Computed values

At the optB88-vdW//r2SCAN+rVV10 level, the reaction WF6 → WF5* + F* at a full inhibitor layer of bis(dimethylamino)dimethylsilane (bound by SiMe2(NMe2)2 + H* → SiC4H12N* + C2H7N; 2.1 per nm²), less one molecule per cell, on OH-terminated amorphous SiO₂ (4.1 OH nm⁻²) (1.45 nm² cell) (remark: not checked against measurements; one patch of a glass that a learned potential made; the reference layer relaxed to a lower form; the slab has a lower form) shows a transition-state level, with the zero of energy at the separated reactants of 1.23 eV, a surface reaction barrier starting from the adsorbed state of 1.81 eV and a shift of the transition-state energy by the inhibitor, inhibited less uninhibited surface, each at its best site of 0.84 eV.